Mo3Ga(110) grown on Pb3O4(100) by r2SCAN+rVV10 (remark: this method failed a lab check: work of separation) => interface separation energy 3.44 J/m^2
WFeB (tungsten iron boride) in No. 62, (210) surface plane by DFT (r2SCAN) => surface energy per unit area 3.1 J/m^2
ScSb(100)/Y3Al5O12(100) interface by r2SCAN+rVV10 with HSE06 band edges (remark: this method failed a lab check: a barrier's change between two metals on one substrate) => electron Schottky barrier 1.89 eV, hole Schottky barrier 4.36 eV
Pd(111) deposited on SiO2(101) (α-cristobalite type) by r2SCAN+rVV10 => interface spacing 2.29 Å
R-3m KSmS2(0001) on F-43m GaAs(111)B, fit 2 by r2SCAN+rVV10 => interface separation energy 0.716 J/m^2, smallest cross-interface atomic separation 2.38 Å, interfacial dipole energy -3.91 eV
F-43m ZnSe(110) on C2/m PaOBr3(001) by r2SCAN+rVV10 with HSE06 band edges => barrier height for holes going from ZnSe to PaOBr3 1.75 eV, barrier height for electrons going from PaOBr3 to ZnSe 1.28 eV
SnS/ZnPS3 vdW heterojunction by r2SCAN+rVV10 with HSE06 band edges (remark: this method failed a lab check: barrier for holes) => barrier height for holes going from ZnPS3 to SnS -1.70 eV
Ti2AlN(0001) grown on KO(111) by r2SCAN+rVV10 (remark: this method failed a lab check: work of separation) => interface separation energy 0.437 J/m^2
PtCoO2(01-12) grown on LaVO4(011) by r2SCAN+rVV10 => smallest cross-interface atomic separation 1.86 Å, interfacial dipole energy 0.710 eV
CuInS2(110)/ZnSe(110) by r2SCAN+rVV10 with HSE06 band edges => barrier height for holes going from CuInS2 to ZnSe 0.365 eV, barrier height for electrons going from ZnSe to CuInS2 -0.788 eV
RuAl(110)/As2Te3(100) interface, fit 4 by r2SCAN+rVV10 with HSE06 band edges (remark: this method failed a lab check: a barrier's change between two metals on one substrate) => electron Schottky barrier 0.297 eV, hole Schottky barrier 0.368 eV
P63/m Nb3S4(10-10) on Pnma CaSnO3(001) by r2SCAN+rVV10 => smallest cross-interface atomic separation 1.97 Å, interfacial dipole energy -0.111 eV
Mg2TeSe in No. 160 by r2SCAN+rVV10 => modulus of rigidity 15 GPa, Young modulus 40 GPa
F-43m GaP(110) on Pa-3 RuTe2(110) by r2SCAN+rVV10 with HSE06 band edges => barrier height for holes going from GaP to RuTe2 0.467 eV, barrier height for electrons going from RuTe2 to GaP 1.98 eV
GaAs/Al0.125Ga0.875As0.625P0.375 on GaAs(001) by HSE06+SOC => barrier height for electrons going from GaAs to Al0.125Ga0.875As0.625P0.375 0.252 eV, barrier height for holes going from GaAs to Al0.125Ga0.875As0.625P0.375 0.178 eV, calculated band gap of GaAs 1.30 eV, calculated band gap of Al0.125Ga0.875As0.625P0.375 1.73 eV
ZrSi2 on GaAs(110) by DFT (r2SCAN) => interfacial energy 0.676 J/m^2
Cu3ScO6 in Cmmm by DFT (r2SCAN) (remark: the crystal is unstable) => energy released on reaction with solid magnesium 6.94 eV per Mg atom
Cu(001) on HfO2(111) (baddeleyite structure) by r2SCAN+rVV10 with HSE06 band edges => electron Schottky barrier 1.71 eV
YPd3(110)/ZnAl2O4(110) interface by r2SCAN+rVV10 with HSE06 band edges (remark: this method failed a lab check: a barrier's change between two metals on one substrate) => electron Schottky barrier 2.22 eV, hole Schottky barrier 3.82 eV
Ag(001) deposited on rutile-type SnO2(100) by r2SCAN+rVV10 (remark: this method failed a lab check: a work of adhesion's change between two substrates) => work of interfacial separation per unit area 0.990 J/m^2, effective work of adhesion min(W_sep, 2γ_metal) 0.989 J/m^2, Young's contact angle 104 deg
Sr2YTaO6 (strontium yttrium tantalum oxide) in No. 14 by DFT (r2SCAN) => work of adhesion at the interface with Al(001) calculated with the r2SCAN functional 1.06 J/m^2, interfacial energy with Al(001) (r2SCAN) 1.29 J/m^2, wetting ratio with the aluminum (001) surface calculated using the r²SCAN meta-GGA 0.50
hexagonal CdS(10-10) grown on PbS(100), fit 3 by r2SCAN+rVV10 => interface separation energy 0.457 J/m^2, smallest cross-interface atomic separation 2.65 Å, interfacial dipole energy 0.836 eV
ZrSeS on Bi2Te2S by r2SCAN+rVV10 with HSE06 band edges (remark: this method failed a lab check: barrier for holes) => barrier height for holes going from Bi2Te2S to ZrSeS 0.505 eV
In0.8125Al0.1875Sb/In0.625Al0.375Sb heterostructure, strained to In0.625Al0.375Sb (001) by HSE06+SOC => barrier height for electrons going from In0.8125Al0.1875Sb to In0.625Al0.375Sb 0.193 eV, barrier height for holes going from In0.8125Al0.1875Sb to In0.625Al0.375Sb 0.118 eV, calculated band gap of In0.8125Al0.1875Sb 0.447 eV, calculated band gap of In0.625Al0.375Sb 0.759 eV
trigonal La2O3(0001) grown on cubic ZnS(111)B, fit 2 by r2SCAN+rVV10 => interface separation energy 0.957 J/m^2, smallest cross-interface atomic separation 1.87 Å, interfacial dipole energy -0.249 eV
LiAlSi(110) grown on AlWO4(20-1) by r2SCAN+rVV10 => interface separation energy 1.35 J/m^2, smallest cross-interface atomic separation 1.75 Å, interfacial dipole energy -1.73 eV
Rh(111) on GeO2(100) (rutile structure) by r2SCAN+rVV10 with HSE06 band edges => electron Schottky barrier 0.280 eV
RbErO2(0001)/ScVO4(100) by r2SCAN+rVV10 with HSE06 band edges (remark: 4f levels left out) => barrier height for holes going from RbErO2 to ScVO4 3.05 eV, barrier height for electrons going from ScVO4 to RbErO2 4.00 eV
Li3As(0001)/AlSb(111)B by r2SCAN+rVV10 with HSE06 band edges => barrier height for holes going from Li3As to AlSb -0.300 eV, barrier height for electrons going from AlSb to Li3As -0.772 eV
MgPd(110)/cubic ZrO2(111) interface by r2SCAN+rVV10 with HSE06 band edges (remark: this method failed a lab check: a barrier's change between two metals on one substrate) => electron Schottky barrier 0.982 eV, hole Schottky barrier 4.01 eV
PrNbO4(010)/Ga2AsP(100) [zincblende (110)], fit 3 by r2SCAN+rVV10 with HSE06 band edges (remark: 4f levels left out) => barrier height for holes going from PrNbO4 to Ga2AsP -3.81 eV, barrier height for electrons going from Ga2AsP to PrNbO4 -0.326 eV
Ca3WO6(010)/trigonal Si3N4(10-10) by r2SCAN+rVV10 with HSE06 band edges => barrier height for holes going from Ca3WO6 to Si3N4 -2.21 eV, barrier height for electrons going from Si3N4 to Ca3WO6 -3.73 eV